We ran HSE on the nitrogen self-interstitial in wurtzite GaN in P6₃mc (charge +1, spin 1, about Cs symmetry, nucleus: Ga with 4 N at 1.92 to 1.95 Å, 4.58 Å from the atom with the most spin, mean of 2 alike) (remark: the isotropic part lacks core polarization) and found that its principal ⁶⁹Ga hyperfine value (smallest in size) is 5.31 MHz, its principal ⁶⁹Ga hyperfine value (middle in size) is 5.51 MHz and its principal ⁶⁹Ga hyperfine value (largest in size) is 7.99 MHz. When the complex formed by nitrogen on the oxygen site and carbon on the oxygen site in beta-Ga₂O₃ (charge 0, spin 1/2, on the O site with 3 Ga at a mean 1.87 Å and the O site with 3 Ga at a mean 1.87 Å, about Cs symmetry, nucleus: Ga with 3 O at 1.83 to 1.86 Å and 1 C at 2.05 Å, 2.05 Å from the atom with the most spin, mean of 2 alike) is calculated with HSE (remark: this charge is never the stable one; the isotropic part lacks core polarization), the principal ⁶⁹Ga hyperfine value (smallest in size) is 374 MHz, the principal ⁶⁹Ga hyperfine value (middle in size) is 375 MHz and the principal ⁶⁹Ga hyperfine value (largest in size) is 479 MHz.